Computed values

1. c-Si, (Cᵢ–Cᵢ) defect complex, C_2h-symmetric defect with net charge -1: HSE06 at r2SCAN's lattice mean distance from C to 3 Si neighbours (for the defect's C with the shorter distance to its nearest Si, 64-site cell, one k-point) 1.784 Å, mean distance from C to 3 Si neighbours (for the defect's C with the longer distance to its nearest Si, 64-site cell, one k-point) 1.809 Å
2. alpha-quartz SiO₂, (Liᵢ–C_O) defect complex, defect charge -1, C1 point symmetry: RPBE at r2SCAN's lattice interatomic distance d_C–Si from the defect C, averaged over 3 adjacent Si atoms 1.766 angstrom
3. Si₂N₂O in Cmc2₁, no. 36, C_N, defect charge +1, C1 point symmetry: RPBE at r2SCAN's lattice interatomic distance d_C–Si from the defect C, averaged over 3 adjacent Si atoms 1.836 angstrom